LiFeCl4 (I-4), (100) facet, t_film = 11.1 Å
functional: PBEsol
net magnetic moment: 0.83 μB per atom

Y8As3Te4Se (R-3m), neutral Te vacancy (site 2 of 2), 32-atom cell
functional: r2SCAN+SOC
density of states within about 0.4 eV of the Fermi level: 0.399 states/eV per atom

Sc2HfB6 (P6/mmm), (10-10) facet, t_film = 4.7 Å
functional: HSE12
theoretical band gap: 0.00 eV

NiAs-type AlP (P63/mmc), Ti substituting for Al, 1 in 18
functional: mBEEF
density of states within about 0.4 eV of the Fermi level: 0.133 states/eV per atom

La3Ag2NiGa2Sn (Amm2)
functional: SevenNet-l3i5 (machine-learned potential)
shear modulus (Hill average): 14.46 GPa
Young's modulus (Hill average): 39.76 GPa
highest zone-centre vibration of the computed cell: 131.7 cm⁻¹
energy of mixing from La3Ag2NiSn3 and La3Ag2NiGa3 in the P-62m structure: 7.638 meV/atom
Poisson's ratio (Hill average): 0.375
longitudinal speed of sound in a polycrystal: 3.150 km/s

Sc6SiS5 (C2/m), In-for-Si substitution, on 1 of 4 sublattice sites
functional: LDA
remark: doubtful: it includes the strain energy of another functional's geometry
substitution energy: 1.72 eV

Ba3Al2Ge2 (Immm)
functional: PBEsol
lowest optical phonon at the zone centre (negative if imaginary): 50.16 cm⁻¹

bismuth tetratitanate (P-1), P-for-O substitution (site 5 of 6), on 1 of 22 sublattice sites
functional: HSE06
substitution energy: 6.92 eV

La2Pd3NiGa2 (P3m1), Hf substituting for La (14-fold site), 1 in 8
functional: vdW-DF2
density of states within about 0.4 eV of the Fermi level: 0.603 states/eV per atom

Zr2V3Cr (R-3m), Na-for-Zr substitution, on 1 of 8 sublattice sites
functional: r2SCAN
substitution energy: 3.55 eV

MoMnGaC (P6_3mc)
functional: PBEsol
density of states within about 0.4 eV of the Fermi level: 0.527 states/eV per atom
spin polarisation near the Fermi level: -27.25 %
largest spin moment on one atom: 1.723 μB

MgAuCu2 (I4/mmm)
functional: HSE06
theoretical band gap: 0.00 eV

Pt2SSe3, Sb-for-Se substitution (site 5 of 6) in a sheet, x_Sb = 8.33%
functional: HSE06
theoretical widest gap near the Fermi level: 1.431 eV
theoretical gap between filled and empty levels: 0.000 eV

CaAl2Te4 (P4/nbm)
functional: GAM
theoretical smallest direct gap: 1.343 eV

Ba2Pd4AuGe3 (P-4m2), neutral Ge vacancy (4-fold site), 30-atom cell
functional: r2SCAN
density of states within about 0.4 eV of the Fermi level: 0.448 states/eV per atom

Ca2SF2, (11-20)-oriented slab, around 10 Å in thickness, indices relative to the ordered structure's axes, outermost Ca exchanged for Pb
functional: HSEsol
theoretical smallest direct gap: 3.211 eV

MgAu2ZnAl (P3m1)
functional: r2SCAN
formation energy: -0.44 eV per atom

CoAuIn3 (P3m1), neutral Co-on-In antisite (8-fold site), supercell of 30 atoms
functional: r2SCAN
remark: doubtful
spin polarisation near the Fermi level: 9.62 %
net spin moment of the cell: 2.14 μB
largest spin moment on one atom: 2.120 μB

NiRhF6 (R-3), Cu substituting for Ni, 1 in 4
functional: r2SCAN
substitution energy: 1.31 eV

SrReO3 (C2/m), (110) facet, t_film = 15.6 Å
functional: LAK
ionization potential: 3.56 eV

Ti3Co2Ga3 (P-62m), (10-10) facet, t_film = 11.4 Å
functional: LDA
work function: 4.18 eV

Ba2ThAg2Se5 (C2/m), La substituting for Ba, 1 in 6
functional: r2SCAN
lattice constant a: 14.31 Å
lattice constant b: 4.360 Å
lattice constant c: 10.35 Å
mean distance from the doped site to its 7 nearest neighbours: 3.191 Å
change in volume per atom: -2.507 %

Mg3Y4Ag (P4/mmm)
functional: r2SCAN
lattice constant a: 3.762 Å
lattice constant c: 15.03 Å
density: 4.187 g/cm³
mean distance to the nearest neighbour: 3.233 Å
mean distance from Mg to its 8 nearest neighbours: 3.286 Å

In3Ga3PSb5 (Cm), B substituting for Ga (site 1 of 3), 16.7% B
functional: HSE06
lattice constant a: 14.34 Å
lattice constant b: 4.352 Å
lattice constant c: 12.34 Å
mean distance from the doped site to its 4 nearest neighbours: 2.280 Å
change in volume per atom: -3.875 %

Sc2Pt2In (P4/mbm), neutral Pt vacancy, supercell of 30 atoms
functional: HSE06
density of states within about 0.4 eV of the Fermi level: 0.497 states/eV per atom

Cs2AgFeCl6 (Fm-3m)
functional: HSEsol
remark: not the ground state
net magnetic moment: 0.50 μB per atom

Sr2SiF8 (C2/m)
functional: vdW-DF3-opt2
remark: doubtful: it includes the strain energy of another functional's geometry
formation energy: -3.72 eV per atom

Ag6Zn6Sn (C2/m), neutral Zn vacancy (site 2 of 3), 26-atom simulation cell, with respect to the elemental phases
functional: r2SCAN+SOC
formation energy: 0.64 eV

Sr2Pb (Pnma), (001) facet, t_film = 10.1 Å
functional: HSE06
electron affinity: 2.45 eV

ScIn2AlN4 (I-4), (100) facet, t_film = 4.8 Å
functional: PBEsol
theoretical band gap: 0.55 eV

UCo (I2_13), Pt-for-Co substitution, on 1 of 16 sublattice sites
functional: PBEsol
theoretical gap between filled and empty levels: 0.000 eV

W3Mo (P4/nmm)
functional: r2SCAN
volume: 15.8 Å³ per atom